Simulation summary

Ru [P63/mmc], N migration by the interstitial mechanism; RPBE on rescaled r²SCAN geometries (remark: the same calculation in r2SCAN missed its lab check on diffusivities); migration barrier for diffusion along [001] (without zero-point energy): 0.90 eV; migration barrier for diffusion along [001] (with zero-point energy from r2SCAN): 0.90 eV
the reaction Ta(N(CH3)2)4N* → Ta(N(CH3)2)4* + N* on N-terminated ε-TaN(10-11); harmonic transition-state theory on rev-vdW-DF2 (remark: this method missed its lab check on barriers; the saddle has no imaginary mode on a rigid slab; the barrier may be too low, as DFT didn't follow the whole path); log10 of the forward rate constant in s⁻¹ (200 °C): -2.0; log10 of the forward rate constant in s⁻¹ (300 °C): 0.6; log10 of the forward rate constant in s⁻¹ (400 °C): 2.5; log10 of the backward rate constant in s⁻¹ (300 °C, per site at unit coverages): 6.1
reaction [RuCl2(CO)3]2(g) + 10 SiH3Cl(g) → Ru2Si3(s) + 7 SiCl2(g) + 6 CO(g) + 15 H2(g); rev-vdW-DF2 (remark: this method missed its lab check, putting depositions too far uphill); electronic reaction energy: 8.90 eV; reaction free energy with each gas at 1 bar (200 °C): -2.87 eV; reaction free energy with each gas at 1 bar (300 °C): -5.06 eV; reaction free energy with each gas at 1 bar (400 °C): -7.25 eV
AlMe2Cl adsorbed on bare α-Al2O3(0001), coverage 0.73 per nm², intact; r²SCAN+rVV10 (remark: not checked against measurements; counts from the monomer, though the vapour can be largely dimers); adsorption energy (negative if bound): -4.46 eV